Task: estimate the r²SCAN+rVV10 result for a (0001)-oriented Ba<sub>3</sub>MgS<sub>3</sub>Cl<sub>2</sub> surface (P6<sub>3</sub>/mcm).
Answer: specific surface energy 0.60 J/m2

Task: estimate the r²SCAN+rVV10 result for a (001)-oriented Th<sub>4</sub>H<sub>3</sub>(NH<sub>2</sub>)N<sub>4</sub> surface (P1).
Answer: specific surface energy 0.38 J/m2

Task: estimate the DFT (PBE) result for a (100)-oriented Sr<sub>2</sub>IrAu surface (Fm-3m).
Answer: specific surface energy 0.57 J/m2

Q: What does DFT (r2SCAN) give for a (10-10)-oriented Sc<sub>2</sub>AlF<sub>9</sub> surface (P-3m1)?
A: The specific surface energy is 0.89 J/m2.

Q: What does DFT (r2SCAN) give for a (10-10)-oriented Ti<sub>5</sub>Si<sub>3</sub> surface (P6<sub>3</sub>/mcm)?
A: The specific surface energy is 2.44 J/m2.

Task: estimate the DFT (PBE) result for a (001)-oriented BaIr<sub>2</sub>P<sub>2</sub> surface (I4/mmm) (another termination).
Answer: specific surface energy 0.66 J/m2

Q: What does r²SCAN+rVV10 give for a (0001)-oriented LiAs<sub>4</sub>O<sub>6</sub>I surface (P6/mmm) (another termination) (remark: perhaps lowered by a distortion)?
A: The specific surface energy is 0.72 J/m2.

Task: estimate the DFT (r2SCAN) result for a (0001)-oriented CsLaAu<sub>4</sub> surface (P6/mmm).
Answer: specific surface energy 0.32 J/m2

Q: What does DFT (PBE) give for a (111)-oriented Li<sub>2</sub>MgPt surface (Fm-3m)?
A: The specific surface energy is 0.70 J/m2.

Q: What does r²SCAN+rVV10 give for a (110)-oriented AcRh surface (Pm-3m)?
A: The specific surface energy is 0.91 J/m2.

Q: What does DFT (PBE) give for a (111)-oriented L12 ThRh<sub>3</sub> surface?
A: The specific surface energy is 1.62 J/m2.

Q: What does DFT (r2SCAN) give for the (111) surface of LiMgPtSn (F-43m)?
A: The specific surface energy is 0.84 J/m2.

Q: What does DFT (r2SCAN) give for a (10-10)-oriented CaCu5-type YbCu<sub>5</sub> surface?
A: The specific surface energy is 1.37 J/m2.

Q: What does r²SCAN+rVV10 give for the (001) surface of ZrAsSe (P4/nmm)?
A: The specific surface energy is 0.51 J/m2.

Task: estimate the DFT (PBE) result for a (001)-oriented CsLaRu<sub>4</sub>As<sub>4</sub> surface (P4/mmm) (another termination).
Answer: specific surface energy 0.43 J/m2

Task: estimate the DFT (r2SCAN) result for a (10-11)-oriented HfBe<sub>2</sub> surface (P6/mmm).
Answer: specific surface energy 2.10 J/m2

Q: What does DFT (PBE) give for the (111) surface of La3Pb (Pm-3m)?
A: The specific surface energy is 0.73 J/m2.

Task: estimate the DFT (PBE) result for a (10-11)-oriented LiLa<sub>2</sub>Ir<sub>3</sub> surface (R-3m).
Answer: specific surface energy 1.20 J/m2

Q: What does DFT (r2SCAN) give for a (112)-oriented chalcopyrite-type CuPN<sub>2</sub> surface (remark: may be polar)?
A: The specific surface energy is 1.63 J/m2.

Task: estimate the DFT (r2SCAN) result for the (001) surface of DyMgSi (Pnma).
Answer: specific surface energy 1.17 J/m2

Q: What does r²SCAN+rVV10 give for a (114)-oriented Sr<sub>2</sub>Ti<sub>2</sub>As<sub>2</sub>H<sub>3</sub> surface (I4/mmm)?
A: The specific surface energy is 1.24 J/m2.

Q: What does DFT (r2SCAN) give for the (001) surface of LaTiTa5Mo3 (P4/nmm)?
A: The specific surface energy is 0.69 J/m2.

Task: estimate the vdW-DF3-opt2 result for a (11-2)-oriented AgBiCl<sub>6</sub> surface (C2).
Answer: specific surface energy 0.13 J/m2

Q: What does DFT (r2SCAN) give for a (0001)-oriented ZrSnW<sub>2</sub>S<sub>6</sub> surface (P6<sub>3</sub>/m) (another termination) (remark: may be polar)?
A: The specific surface energy is 0.46 J/m2.